Simulation summary

* SrAu4Sb4 (I4/m): PBEsol softest optical mode frequency at q = 0 (negative if unstable) -26.41 cm⁻¹
* Nb4Mn4Ni4GaSi3 (P-43m, No. 215): PBEsol softest optical mode frequency at q = 0 (negative if unstable) 70.30 cm⁻¹
* V6AlGa (Amm2, No. 38): SevenNet-0 (machine-learned potential) softest optical mode frequency at q = 0 (negative if unstable) 51.97 cm⁻¹
* Mg2ZrCu4Ge (P4/mmm, No. 123): PBEsol softest optical mode frequency at q = 0 (negative if unstable) 69.65 cm⁻¹
* NiIr2Cu3 (Pmmm, No. 47): HSE06 softest optical mode frequency at q = 0 (negative if unstable) 73.84 cm⁻¹
* Ti6Bi2O (C2/m, No. 12): PBEsol softest optical mode frequency at q = 0 (negative if unstable) 59.72 cm⁻¹
* Fe5AlSi4 (P4/mmm, No. 123): PET-OMat-S (machine-learned potential) softest optical mode frequency at q = 0 (negative if unstable) 90.45 cm⁻¹
* HgZn5S5Se (P3m1): Stillinger-Weber (force field) softest optical mode frequency at q = 0 (negative if unstable) 33.15 cm⁻¹
* WAu4 (R-3m, No. 166): EAM (force field) softest optical mode frequency at q = 0 (negative if unstable) 27.21 cm⁻¹
* RuCo8 (I4/mmm, No. 139): SevenNet-l3i5 (machine-learned potential) softest optical mode frequency at q = 0 (negative if unstable) 120.8 cm⁻¹
* Cr8Ta (I4/mmm, No. 139): MACE-MPA-0 (machine-learned potential) softest optical mode frequency at q = 0 (negative if unstable) 115.1 cm⁻¹
* CoFePtNi (P4mm, No. 99): MACE-MPA-0 (machine-learned potential) softest optical mode frequency at q = 0 (negative if unstable) 125.8 cm⁻¹
* LaRhTl4Si2 (P4/mmm, No. 123): PET-MAD-S 1.6 (machine-learned potential) (remark: doubtful: it relaxed to a cell whose proportions differ from the given one's by over 8%) softest optical mode frequency at q = 0 (negative if unstable) 36.44 cm⁻¹
* BaRuPF (P4/nmm, No. 129): PBEsol softest optical mode frequency at q = 0 (negative if unstable) 68.57 cm⁻¹
* TaZrSTe3 (P3m1, No. 156): rev-vdW-DF2 softest optical mode frequency at q = 0 (negative if unstable) 23.01 cm⁻¹
* Na2PdBr6 (R-3, No. 148): PET-MAD-S 1.6+D3(BJ) (machine-learned potential) softest optical mode frequency at q = 0 (negative if unstable) 41.41 cm⁻¹
* AuPbSb (F-43m): optB88-vdW softest optical mode frequency at q = 0 (negative if unstable) 76.28 cm⁻¹
* tetragonal CHN, at 2 GPa: PET-OMat-S+D3(BJ) (machine-learned potential) softest optical mode frequency at q = 0 (negative if unstable) 232.8 cm⁻¹
* Cu4CdAl (C2/m, No. 12): r2SCAN softest optical mode frequency at q = 0 (negative if unstable) 55.76 cm⁻¹
* La2CoPtGa4Al8 (I4/mmm, No. 139): PBEsol softest optical mode frequency at q = 0 (negative if unstable) 82.78 cm⁻¹
* CaGe2S3 (P-3m1, No. 164): SevenNet-0 (machine-learned potential) softest optical mode frequency at q = 0 (negative if unstable) -144.4 cm⁻¹
* Cd2GeS4 (I-42m): MACE-MPA-0 (machine-learned potential) softest optical mode frequency at q = 0 (negative if unstable) 51.36 cm⁻¹
* WZn6 (Fm-3m, No. 225): PET-OMAD-S (machine-learned potential) softest optical mode frequency at q = 0 (negative if unstable) 72.34 cm⁻¹
* V7Co (Im-3m, No. 229): PBEsol softest optical mode frequency at q = 0 (negative if unstable) 109.5 cm⁻¹